Calculated properties

According to r2SCAN meta-GGA, W2Lu2O9 (Cmc2_1) has a magnetization M of 0.00 Bohr magnetons per atom.
According to derived from HSE06, and from the study of self-trapping (r2SCAN, with the carrier's self-interaction removed), with any spin-orbit correction, SrCaO(O2) (P4/nmm) has a computed energy gap, corrected for any spin-orbit coupling, minus the depth of the self-trapped hole (STH) state measured from the VBM of 2.77 eV.